| compound | space group | functional | result |
|---|---|---|---|
| potassium protactinium arsenide KPaAs2 | R-3m | r2SCAN+rVV10 shifted to the HSE06 gap | ordinary-ray index of refraction at a wavelength of 589 nm 5.26; real part of the refractive index for E ∥ c at 589 nm 3.16 |
| thallium mercury bromide Tl2HgBr8 | C2/m | r2SCAN+rVV10 shifted to the HSE06 gap | refractive index in the long-wavelength limit 2.14; ε∞ 4.57; refractive index n (λ = 589 nm) 2.33; optical birefringence (λ → ∞) 0.150; 589 nm birefringence 0.157; E_onset (direct absorption, α = 1/μm) 2.34 eV |